Simulation summary

Task: estimate the HSE06 result for Nb-site Pb in niobium telluride Nb3Te4 in P63/m (substitution level 1/12).
Answer: energy of substitution 2.59 eV

Q: What does PBEsol give for the (110) surface plane of Ta5Mo intermetallic in P4/mmm (6.9 Å slab)?
A: The calculated E_g is 0.00 eV.

Task: estimate the r2SCAN+rVV10 result for a neutral Zr monovacancy (15-fold site) in zirconium manganese antimonide Zr10MnSb5 in C2 (32-atom host supercell).
Answer: average DOS within approximately ±0.4 eV of the Fermi level 0.776 states/eV per atom, spin polarization ratio near the Fermi energy 1.08 %, net spin magnetic moment per cell 6.099 μ_B and maximum atom-resolved spin moment 3.741 μ_B

Q: What does WC give for the (100) surface plane of Ru2PtGa3 intermetallic in Cmmm (8.4 Å slab) (remark: doubtful: it includes the strain energy of another functional's geometry)?
A: The surface formation energy is 1.86 J/m2.

Task: estimate the r²SCAN result for a neutral N vacancy (next to 2 Ga and 2 Zn) in ZnGa2SnN4 in Pmm2 (32-atom cell).
Answer: calculated largest energy gap near the Fermi level 1.467 eV and calculated highest occupied to lowest unoccupied eigenvalue gap 0.000 eV

Task: estimate the PBEsol result for the (100) surface plane of AuAsO3 in C2/m (4.8 Å slab).
Answer: electron affinity (EA) 5.39 eV

Task: estimate the r²SCAN result for Hg-site B in zinc-blende mercury(II) selenide in F-43m (dopant: B, 25%).
Answer: a-axis length 5.909 Å, doped-site bond distance d_avg, averaged over the 4 nearest neighbours 2.089 Å and relative change in mean atomic volume -12.72 %

Task: estimate the PBEsol result for the (100) surface of UCuC2 in P4/nmm (5.2 Å film).
Answer: total magnetic moment per atom 0.39 μB per atom